Computed values

| Crystal | Space group | System | Functional | Result |
|---|---|---|---|---|
| CdGa6GeAs8 | F-43m | start: HSE06 | G0W0@HSE06 with spin-orbit coupling | energy margin of the class assignment at the G0W0 level 0.34 eV; signed inversion gap at the G0W0 level (negative when bands are inverted) -0.42 eV; persistent inversion energy in the single-shot GW approximation -0.34 eV |
| GeSb4Te4 | P-3m1, no. 164 | start: HSE06 | G0W0@HSE06 with spin-orbit coupling | energy margin of the class assignment at the G0W0 level 0.47 eV; signed inversion gap at the G0W0 level (negative when bands are inverted) -0.47 eV |